Simulation summary

- near-interface V_O–F defect in the m-HfO2(001)/a-SiO2 stack, 2.0 Å into the amorphous SiO2 from interface 1: HSE06 (remark: one site in one model; not checked against measurements) F binding energy at fixed charge state q = +1 (free-atom reference, positive = bound) 6.91 eV, binding energy (positive if bound) relative to a free F atom (Fermi level at the VBM of monoclinic HfO2) 2.65 eV, binding energy (positive if bound) relative to a free F atom (Fermi level at mid-gap of monoclinic HfO2) 5.49 eV